First-principles data

HfTi2Ru3Al6 (Imm2) by DFT-LDA => TiRuAl2–HfRuAl2 mixing energy (F-43m endmembers as reference) 1.545 meV atom⁻¹